Simulation summary

formula  space group  functional  remark  result
Lu2AsBi  R-3m, no. 166  PBE+D3  -  Debye temperature (elastic) 230.1 K
MnCoPtNi intermetallic  Pmmm, no. 47  DFT-PBE  doubtful: it includes the strain energy of another functional's geometry  heat of formation -0.13 eV per atom